| crystal | space group | system | method | remark | result | lab value |
|---|---|---|---|---|---|---|
| CuCdAlS3 | C2221 | (110) surface | r2SCAN+rVV10 | - | semilocal IP 5.15 eV; CBM depth below vacuum (semi-local functional) 3.64 eV | - |
| orthorhombic HgYNaS3 (010) | No. 63 | - | r2SCAN+rVV10 | the crystal distorts in a learned potential | semilocal IP 4.41 eV; CBM depth below vacuum (semi-local functional) 2.52 eV | - |
| trigonal MoSc2O6 (10-10) | No. 150 | - | r2SCAN | a learned potential puts a cut that couldn't be used 0.10 J/m² lower | semilocal IP 8.39 eV; CBM depth below vacuum (semi-local functional) 5.71 eV | - |
| orthorhombic perovskite calcium titanium oxide (010) | - | against: Si | r2SCAN+rVV10 | from the mean of two faces 2.5 eV apart | semilocal IP 5.74 eV; CBM depth below vacuum (semi-local functional) 2.91 eV | - |
| Sn4TeS3 | Pmn21 | (100) surface | r2SCAN+rVV10 | - | semilocal IP 4.37 eV; CBM depth below vacuum (semi-local functional) 3.80 eV | - |
| cubic AgI (silver(I) iodide) | No. 216 | (110)-oriented surface, atoms: as cut | r2SCAN+rVV10 | - | semilocal IP 5.37 eV; CBM depth below vacuum (semi-local functional) 3.62 eV | - |
| chalcopyrite copper gallium selenide (110) | - | - | r2SCAN+rVV10 | - | semilocal IP 5.08 eV; CBM depth below vacuum (semi-local functional) 4.48 eV | CuGaSe2 (I-42d): electron affinity = 4 eV |
| monoclinic Al2Cu2TeSe3 (11-1) | No. 5 | atoms: as cut, against: water | r2SCAN+rVV10 | - | semilocal IP 4.93 eV; CBM depth below vacuum (semi-local functional) 3.56 eV; CBM energy above the H⁺/H₂ level at pH 7 (non-hybrid DFT) 0.47 eV; OER driving force of valence-band holes at pH 7 without hybrid-functional correction -0.32 eV; lower of the HER and OER driving forces at pH 7 without a hybrid functional -0.32 eV | - |
| LaSF | P4/nmm | (100) surface, atoms: as cut | r2SCAN+rVV10 | - | semilocal IP 4.19 eV; CBM depth below vacuum (semi-local functional) 2.37 eV | - |
| orthorhombic CrBiCa2O6 (010) | No. 36 | atoms: as cut | r2SCAN+rVV10 | - | semilocal IP 5.00 eV; CBM depth below vacuum (semi-local functional) 4.54 eV | - |
| Cs2NaAlP2 | Ibam | (100) surface | r2SCAN+rVV10 | a learned potential puts a cut that couldn't be used 0.11 J/m² lower | semilocal IP 2.33 eV; CBM depth below vacuum (semi-local functional) 0.57 eV | - |
| BaCuBr3 | P21/c | (100) surface | r2SCAN+rVV10 | - | semilocal IP 5.25 eV; CBM depth below vacuum (semi-local functional) 2.40 eV | - |